DFT results

Q: What does DFT-r2SCAN give for AgZn6Ga (Amm2)?
A: The Re ε$_{r}$ at 633 nm wavelength is -36 and the imaginary part of the dielectric constant at a wavelength of 633 nm is 9.4.